Calculated properties

amorphous Si3N4 with 4.3 NH2 and 4.3 NH per nm², (2,4-dimethylpentadienyl)(ethylcyclopentadienyl)ruthenium adsorbed on a full inhibitor layer of acetylacetone (enol) (bound by Hacac + NH2* → C5H7O2* + NH3; 3.4 per nm²), 1.16 nm² cell by rev-vdW-DF2//r2SCAN+rVV10 (remark: not checked against measurements; one patch of a glass that a learned potential made; the slab has a lower form) -> adsorption energy of the intact molecule, negative when bound -0.65 eV
Ti5Si3 in P63/mcm, jump of one host Ti atom into a neighboring Ti vacancy, 3.12 Å jump with fractional vector -0.08, 0.33, 0.25, from the 4d Ti site to the 6g Ti site by r2SCAN + a wind-force scattering model (remark: this method missed its lab check; may be far off, as the crystal has few carriers; its sign is often wrong in transition metals) -> K (= Z*w·ρ, j ∥ jump direction, negative along the electron flow) 116 μΩ-cm, wind effective valence multiplied by resistivity, K, for current flow parallel to c (negative sign for a wind force along the electron flow) 202 μΩ-cm, electron wind force coefficient K, ρZ*_wind, for I ⊥ c axis (negative if the atom is driven along the electron flow) 99 μΩ-cm
La3Os in Pnma, no. 62, structure optimized with r2SCAN, axes chosen so that b > a > c by r2SCAN + Boltzmann transport with a constant mean free path (remark: this method missed its lab check; the bands' parts of the mean Hall coefficient nearly cancel, so unequal scattering could change even its sign) -> ordinary low-field Hall coefficient RH for B ∥ a at 295 K (negative for electrons) -6.10 ×10⁻¹⁰ m³/C, ordinary Hall coefficient R0 at 295 K in a weak field parallel to b (negative for electron-like carriers) -5.64 ×10⁻¹⁰ m³/C, low-field ordinary RH (295 K, H ∥ c) -5.18 ×10⁻¹⁰ m³/C, 295 K ordinary Hall coeff. (low field, avg. over directions, − for electrons, + for holes) -5.64 ×10⁻¹⁰ m³/C
a-SiO2 with an OH site density of 4.1 sites/nm², methanesulfonic acid adsorbed, surface cell area 1.45 nm² by transition-state theory on ωB97M-V//r2SCAN+rVV10 (remark: not checked against measurements; one patch of a glass that a learned potential made; the slab has a lower form) -> activation energy for molecular desorption from the Arrhenius equation at 250 °C 1.17 eV, log10(k_des/s⁻¹) for molecular desorption at 150 °C 4.3, log10(k_des/s⁻¹) for molecular desorption at 250 °C 7.0, log10(k_des/s⁻¹) for molecular desorption at 350 °C 8.8, log10(k_des/s⁻¹) for molecular desorption at 450 °C 10.0
zinc-blende BP, magnesium interstitial, charge state +2, free-carrier scattering neglected by PBEsol (partly with r2SCAN force constants) + T-matrix and Boltzmann transport (remark: the same calculation in r2SCAN missed its lab check on dopants that give free carriers; from a small supercell, whose images affect the defect strongly) -> defect concentration nd that lowers κL by 10% at 300 K 6.3e+18 cm^-3, defect concentration nd that lowers κL by 50% at 300 K 9.4e+19 cm^-3
reaction Ta(NH3)* → Ta* + NH3* on N-terminated ε-TaN(10-11) by harmonic transition-state theory on rev-vdW-DF2 (remark: this method missed its lab check on barriers) -> log₁₀ of the forward rate constant kf (s⁻¹) at 200 °C 0.5, log₁₀ of the forward rate constant kf (s⁻¹) at 300 °C 2.5, log₁₀ of the forward rate constant kf (s⁻¹) at 400 °C 3.9, lg(k_rev/s⁻¹) at 300 °C, site-normalised, unit coverages 3.0
Mo(321) with adsorbed MoO2Cl2 by optB88-vdW//rev-vdW-DF2 (remark: the same calculation in rev-vdW-DF2 missed its lab check; some starts fell apart, so it may be short-lived) -> adsorption energy, with more negative values meaning stronger binding -6.09 eV, energy of formation from Mo(s), HCl(g), H2O(g) and H2(g) -6.94 eV
an isolated pair of neutral He and Cu atoms, lowest electronic state found, classical scattering by the repulsive part of the potential, by centre-of-mass energy by scalar-relativistic LDA (remark: not checked against measurements) -> MTCS at 100 eV 1.14 Å², MTCS at 300 eV 0.558 Å², MTCS at 1000 eV 0.225 Å², MTCS at 3000 eV 0.0811 Å²